DFT results

Q: What does r²SCAN+rVV10 give for CsCl-type NdZn (110) deposited on tetragonal SrMoO₄ (001) (remark: this method failed a lab check: work of separation)?
A: The interfacial work of separation is 1.05 J m-2.

Task: estimate the r²SCAN+rVV10 result for TiO₂ (101) (anatase type) with a Tl (0001) overlayer (remark: this method failed a lab check: a work of adhesion's change between two substrates).
Answer: interfacial work of separation 0.530 J m-2, adhesion energy W_ad (capped at twice the metal's surface energy) 0.526 J m-2 and contact angle 83.1 deg

Task: estimate the r²SCAN+rVV10 result for Al-ended 211 MAX-structured V₂AlC (0001) with a Cu₃Au (111) overlayer.
Answer: interfacial work of separation 3.16 J m-2, adhesion energy W_ad (capped at twice the metal's surface energy) 3.16 J m-2, contact angle 19.8 deg and metal–substrate distance 2.17 Å

Task: estimate the r²SCAN+rVV10 result for Fm-3m Au(110) on Fm-3m CaS(100), fit 2 (remark: this method failed a lab check: work of separation).
Answer: interfacial work of separation 0.947 J m-2